First-principles data

Within r2SCAN+SOC, holes in Cu3AsS4 (space group Pmn21) (remark: The undoped crystal's own electrons and holes change the coefficient by 10 μV/K or more up to 10¹⁸ per cm³ at 300 K, up to 10²⁰ at 600 K and up to 10²⁰ at 900 K, and the second set's often at heavier doping and lower temperature too. Those values, of which some even have their sign reversed, hang on the gap, and on giving electrons and holes the same relaxation time. r2SCAN usually makes a gap too narrow. HSE06 gives these bands a gap of 0.94 eV) is found to have a thermoelectric power at 900 K and a carrier density of 1e+18 cm⁻³ of -29 μV K⁻¹, a thermoelectric power at 900 K and a carrier density of 1e+19 cm⁻³ of -6 μV K⁻¹, a thermoelectric power at 900 K and a carrier density of 1e+20 cm⁻³ of 167 μV K⁻¹ and a thermoelectric power at 900 K and a carrier density of 1e+21 cm⁻³ of 150 μV K⁻¹.
Within r2SCAN+rVV10, CsErSiS4 (space group P212121) (at 300 K) is found to have a frequency below which phonons contribute 50% of κ<sub>L</sub> in 100 nm grains of 45 cm^-1 and a frequency below which phonons contribute 90% of κ<sub>L</sub> in 100 nm grains of 151 cm^-1.
GeRuSe (space group No. 31) was studied in r2SCAN+SOC (remark: The undoped crystal's own electrons and holes change the coefficient by 10 μV/K or more up to 10¹⁸ per cm³ at 600 K and up to 10²⁰ at 900 K, and the second set's often at heavier doping and lower temperature too. Those values, of which some even have their sign reversed, hang on the gap, and on giving electrons and holes the same relaxation time. r2SCAN usually makes a gap too narrow. HSE06 gives these bands a gap of 1.10 eV), where its intrinsic carrier density at 600 K equals 3.8e+17 per cm³ and its intrinsic carrier density at 900 K equals 7.1e+18 per cm³.
Ca<sub>4</sub>SiN<sub>4</sub> (space group No. 14) (at 600 K) was studied in r²SCAN, where its median mean free path of heat carriers equals 12 nm, its median v<sub>g</sub> (heat carriers) equals 4.1 km/s and its median τ of heat-carrying phonons equals 2.4 ps.
SrCuCrS3 (space group P21/m) was studied in r2SCAN and HSE06, where its ω<sub>LO</sub>,max equals 346 cm^-1.
Within r²SCAN, Ba<sub>4</sub>Ir<sub>3</sub>NbO<sub>12</sub> (space group No. 166) (at 300 K) is found to have a median mean free path of heat carriers of 21 nm, a median v<sub>g</sub> (heat carriers) of 2.3 km/s and a median τ of heat-carrying phonons of 9.3 ps.
Sr<sub>3</sub>FeN<sub>3</sub> (space group No. 63) (at 300 K) was studied in r²SCAN, where its force from third-order IFCs as % of that from second-order IFCs at classical thermal displacements equals 19, its four-phonon scattering as a percentage of all scattering of heat-carrying phonons equals 6 and its coherence contribution to lattice thermal conductivity in percent equals 6.
Within r2SCAN and r2SCAN+rVV10, BiInTe<sub>3</sub> (space group No. 11) is found to have a high-frequency dielectric constant of 11.4, an ionic dielectric constant of 16.3, an index of refraction of 3.38, a birefringence of 0.817, a reflectivity below the band gap of 0.295 and a high-frequency polarizability α<sub>∞</sub> of 36.2 Å³ per formula unit.
Within HSE, Ag<sub>2</sub>SnSiTe<sub>4</sub> (space group No. 42) is found to have a high-frequency dielectric constant of 11.6, an index of refraction of 3.40, a birefringence of 1.206, a reflectivity below the band gap of 0.298 and a high-frequency polarizability α<sub>∞</sub> of 46.3 Å³ per formula unit.
La<sub>2</sub>Te<sub>2</sub>S (space group No. 36) was studied in r2SCAN+rVV10, where its rms vibrational amplitude of lanthanum along a single axis at T = 298 K equals 0.101 Å, its rms vibrational amplitude of tellurium along a single axis at T = 298 K equals 0.108 Å and its rms vibrational amplitude of sulfur along a single axis at T = 298 K equals 0.100 Å.
Within r²SCAN, EuIrGe2 (space group Cmcm) is found to have a maximum phonon wavenumber of 255 cm^-1, an average phonon wavenumber of 131 cm^-1, a Debye characteristic temperature from the first moment of the phonon spectrum of 252 K, a maximum phonon gap width Δω<sub>max</sub> of 0 cm^-1, a zero-point vibrational energy (ZPVE) of 24.4 meV per atom and a specific heat c<sub>v</sub> at 298 K of 0.196 J g⁻¹ K⁻¹.
Within PBEsol+U, kagome-staircase nickel orthovanadate is found to have a total (electronic + ionic) dielectric constant of 10.